DFT results

Hf6CN (space group P-31c), Zr substituting for Hf, 1 in 24
functional: HSE
electronic DOS in a window of about ±0.4 eV centered on the Fermi energy: 0.524 states/eV per atom

Sc5RuAu4 (space group P4/mmm)
functional: PBEsol+SOC
electronic DOS in a window of about ±0.4 eV centered on the Fermi energy: 0.704 states/eV per atom

InGaSb2 (space group R3m), neutral Ga-on-In antisite (site 2 of 2), 32-atom cell
functional: HSE
electronic DOS in a window of about ±0.4 eV centered on the Fermi energy: 0.034 states/eV per atom

TiSnS3Se (space group Pm), sheet, 2 layers
functional: r²SCAN+D3(BJ)
remark: doubtful
electron affinity χ: 5.67 eV

HfAu4Ga(1 0 0) slab (space group Cmmm), 4.9 Å film
functional: SevenNet-l3i5 (machine-learned potential)
surface energy σ: 0.60 J/m^2

thortveitite-type dimanganese diphosphate, Au_Mn, 1 in 8
functional: HSE
remark: not the ground state
calculated largest energy gap near the Fermi level: 2.778 eV
calculated gap between the highest occupied and lowest unoccupied levels: 0.985 eV
total spin magnetic moment of the cell: 36 Bohr magnetons
largest on-site spin moment: 4.455 Bohr magnetons

Ti2Ni (space group Fd-3m), Ag_Ni, 1 in 8
functional: GGA-PBEsol
electronic DOS in a window of about ±0.4 eV centered on the Fermi energy: 1.438 states/eV per atom

ordered Hf0.5Ti1.5CN(11-20) slab (space group R3m), 7.7 Å film
functional: HSE12
calculated electronic band gap: 0.00 eV

CaMg2AsSb(11-20) slab (space group P3m1), 13.5 Å film
functional: GGA-PBEsol
calculated lowest direct bandgap: 1.010 eV

Zr3PdAl3Ge2 (space group P31m), Zn substituting for Ge, 1 in 6
functional: GGA-PBEsol
electronic DOS in a window of about ±0.4 eV centered on the Fermi energy: 0.637 states/eV per atom

TiTe (space group Pnma), P substituting for Te, 1 in 16
functional: GGA-PBEsol
substitutional energy: -0.51 eV

SrMgAu2Ge2 (space group P-3m1)
functional: r²SCAN+SOC
electronic DOS in a window of about ±0.2 eV centered on the Fermi energy: 0.334 states/eV per atom

Hf5RuRh4, (110) film, about 9 Å thick, with Cu for the outermost Rh
functional: GGA-PBEsol
avg. NN distance r_NN: 2.670 Å
thickness t measured between outermost atomic centres: 7.206 Å
substituent–host nearest-neighbor distance in the film: 2.691 Å

KAuTe2(1 0 0) slab (space group P4/mbm), 12.1 Å film
functional: HSE
calculated lowest direct bandgap: 1.650 eV

calcium wolframate (CaWO4) (space group I4_1/amd), (1 0 0) face, 3.7 Å film
functional: HSE
surface energy σ: 0.40 J/m^2

Cd7S3SeTe3 (space group Cm), Bi_Te (site 1 of 3), 1 in 9
functional: r²SCAN
remark: doubtful: the moment doesn't fit the electron count, so bands are partly filled on this k-mesh
total spin magnetic moment of the cell: 0.750 Bohr magnetons
largest on-site spin moment: 0.204 Bohr magnetons

HfSn2Pt2S10 (space group P3m1), Al_Sn (site 1 of 2), 1 in 6
functional: HSE
calculated largest energy gap near the Fermi level: 0.802 eV
calculated gap between the highest occupied and lowest unoccupied levels: 0.000 eV

BeHfSi (space group P63/mmc), (11-20) surface, 9.2 Å film
functional: HSE
calculated electronic band gap: 0.00 eV

Cs2CuAgO2 (space group Fmmm)
functional: DFT-LDA
enthalpy of formation: -0.99 eV atom⁻¹

CN (space group Pnnm)
functional: DFT-LDA
remark: doubtful: it includes the strain energy of another functional's geometry
enthalpy of formation: 0.01 eV atom⁻¹

nickel metasilicate (NiSiO3) (space group C2/c), v_O⁰ (site 3 of 3), 40-atom cell
functional: HSE
calculated largest energy gap near the Fermi level: 4.132 eV
calculated gap between the highest occupied and lowest unoccupied levels: 4.132 eV
total spin magnetic moment of the cell: 16 Bohr magnetons
largest on-site spin moment: 1.770 Bohr magnetons

CdSnS2 (space group P6_3mc)
functional: SevenNet-l3i5 (machine-learned potential)
mean atomic volume: 27.3 Å³/atom

Cs2PbCl2At2(1 0 0) slab (space group I4/mmm), 14.1 Å film
functional: r²SCAN
calculated lowest direct bandgap: 2.645 eV

Fe2Pt2PdNi3 (space group P4mm), Ni_Pt⁰, 32-atom cell, from the pure elements
functional: r²SCAN
defect formation energy: 0.23 eV

B2 PdAl (space group Pm-3m)
functional: PET-OMAD-S (machine-learned potential)
longitudinal acoustic velocity (polycrystalline average): 5.344 km s⁻¹
v_t (polycrystal): 2.605 km s⁻¹
Debye temperature derived from elastic moduli: 360.8 K

ordered In0.25Al0.75P0.25As0.75 (space group Pm), v_As⁰ (site 1 of 6), 32-atom cell
functional: HSE
remark: doubtful
total spin magnetic moment of the cell: 0.000 Bohr magnetons
largest on-site spin moment: 0.000 Bohr magnetons

Sc5ZrIn4(1 1 0) slab (space group P4/mmm), 4.6 Å film
functional: GGA-PBEsol
electronic DOS in a window of about ±0.2 eV centered on the Fermi energy: 1.221 states/eV per atom

Sc4RhPd3(1 1 0) slab (space group P4/mmm), 4.5 Å film
functional: HSE
calculated electronic band gap: 0.00 eV

SrH4N2(1 1 0) slab (space group I4_1/amd), 5.8 Å film
functional: mTASK
remark: doubtful: the result may have an error that comes from the set-up or the analysis
calculated electronic band gap: 4.16 eV

Mg4RhAg (space group P4/mmm)
functional: SCAN
electronic DOS in a window of about ±0.4 eV centered on the Fermi energy: 0.276 states/eV per atom

BeZnSe2 (space group P-4m2), Be_i⁰, 32-atom cell
functional: MN12-SX
calculated largest energy gap near the Fermi level: 1.552 eV
calculated gap between the highest occupied and lowest unoccupied levels: 1.179 eV

TiMo2Al2(1 0 0) slab (space group P4/mbm), 6.7 Å film
functional: r²SCAN+SOC
surface energy σ: 2.80 J/m^2